With r²SCAN on HSE06 geometries, we obtain for a defect pair of Ge incorporated on the Ga sublattice and Be incorporated on the Ga sublattice (Ge<sub>Ga</sub>–Be<sub>Ga</sub>) in beta-gallium oxide (charge +1, spin 1/2, on the Ga site with 4 O at a mean 1.84 Å and the Ga site with 4 O at a mean 1.84 Å, about C1 symmetry, nucleus: Ga with 4 O at 1.84 to 1.87 Å, 3.35 Å from the atom with the most spin) (remark: the isotropic part lacks core polarization; in a test radical the isotropic part was over 25% off the all-electron value) an isotropic ⁶⁹Ga hyperfine coupling a of -9.02 MHz and an axial ⁶⁹Ga hyperfine coupling b (A∥ = a + 2b) of 0.37 MHz. With HSE06, we obtain for Be incorporated on the Ga sublattice (Be<sub>Ga</sub>) in α-gallium nitride (charge 0, spin 1/2, about C3v symmetry, nucleus: Ga with 4 N at 1.93 to 1.95 Å, 1.94 Å from the atom with the most spin, mean of 3 alike) (remark: the isotropic part lacks core polarization) an isotropic ⁶⁹Ga hyperfine coupling a of -95.6 MHz and an axial ⁶⁹Ga hyperfine coupling b (A∥ = a + 2b) of -0.58 MHz. With DD-PBE0 on HSE06 geometries, we obtain for Ga on As's site next to a vacancy of As in zinc-blende GaAs in F-43m (charge 0, spin 1/2, about C1 symmetry, nucleus: Ga with 4 Ga at 2.41 to 2.58 Å, part of the defect and with the most spin) (remark: the isotropic part lacks core polarization) an isotropic ⁶⁹Ga hyperfine coupling a of -36.2 MHz and an axial ⁶⁹Ga hyperfine coupling b (A∥ = a + 2b) of 66.0 MHz. With DD-PBE0 on HSE06 geometries, we obtain for Cd on Ga's site next to a vacancy of P in zinc-blende GaP in F-43m (charge +1, spin 1/2, about Cs symmetry, nucleus: Ga with 4 P at 2.36 to 2.39 Å, 3.7 Å from the atom with the most spin, mean of 2 alike) (remark: this charge is never the stable one; the isotropic part lacks core polarization) an isotropic ⁶⁹Ga hyperfine coupling a of 23.7 MHz and an axial ⁶⁹Ga hyperfine coupling b (A∥ = a + 2b) of 1.72 MHz.